Simulation summary

1. orthorhombic Mn4BeAlB4 (Pmma): r²SCAN ΔE_f -0.36 eV atom⁻¹
2. monoclinic Al2Mo4O9 (C2/m): r2SCAN+U ΔE_f -2.37 eV atom⁻¹
3. orthorhombic LaFe2SbO6 (Cmc2_1): r2SCAN+U ΔE_f -2.15 eV atom⁻¹
4. trigonal Hf4CrGa3N (P-31m): r²SCAN ΔE_f -0.83 eV atom⁻¹